DFT results

tetragonal Ti2CuIn (P4/mmm, #123) / DFT-r2SCAN / absorptive part of the interband relative permittivity at 3 eV 13 / absorptive part of the interband relative permittivity at 5 eV 13
tetragonal LaAgGa5 (P4/mmm, #123) / DFT-r2SCAN / absorptive part of the interband relative permittivity at 3 eV 11 / absorptive part of the interband relative permittivity at 5 eV 6.6
tetragonal Hf2FeRu (P4/mmm, #123) / DFT-r2SCAN / absorptive part of the interband relative permittivity at 0.5 eV 45 / absorptive part of the interband relative permittivity at 0.75 eV 29 / absorptive part of the interband relative permittivity at 1 eV 31 / absorptive part of the interband relative permittivity at 1.25 eV 26 / absorptive part of the interband relative permittivity at 1.5 eV 23 / absorptive part of the interband relative permittivity at 2 eV 20
La3Ga (P21/m) / DFT-r2SCAN / absorptive part of the interband relative permittivity at 0.5 eV 97 / absorptive part of the interband relative permittivity at 0.75 eV 68 / absorptive part of the interband relative permittivity at 1 eV 47 / absorptive part of the interband relative permittivity at 1.25 eV 40 / absorptive part of the interband relative permittivity at 1.5 eV 34 / absorptive part of the interband relative permittivity at 2 eV 25
YTa2Ru2 (I4/mmm) / DFT-r2SCAN / absorptive part of the interband relative permittivity at 3 eV 18 / absorptive part of the interband relative permittivity at 5 eV 12
tetragonal TiRhPd2 (P4/mmm, #123) / DFT-r2SCAN / absorptive part of the interband relative permittivity at 3 eV 26 / absorptive part of the interband relative permittivity at 5 eV 6.0
cubic LaMg2Zn (F-43m, #216) / DFT-r2SCAN / absorptive part of the interband relative permittivity at 3 eV 9.4 / absorptive part of the interband relative permittivity at 5 eV 5.7
LaRuB4 (Pbam) / DFT-r2SCAN / absorptive part of the interband relative permittivity at 3 eV 13 / absorptive part of the interband relative permittivity at 5 eV 10